Simulation summary

dissociation of CHC* into CH* and C* on Si-terminated C49 TiSi₂(021) (lattice parameters a < c < b) by RPBE//rev-vdW-DF2 → transition-state energy relative to the adsorbed reactant 0.78 eV
isolated W⁰–W⁰ atom pair, lowest state found, E_int/Vnn, with Vnn the nuclear repulsion energy by scalar-relativistic r2SCAN (remark: not checked against measurements) → screening function at an interatomic distance of 1 Å 0.00334